Simulation summary

According to r2SCAN+rVV10, Sr3InP3 (space group Pnma) has a density of 4.08 g/cm³, an energy above competing phases of -29 meV/atom and a cohesive energy of 3.90 eV/atom. As measured, Sr3InP3 (Pnma) has a density of 4.06 g/cm³ (orthorhombic, X-ray density).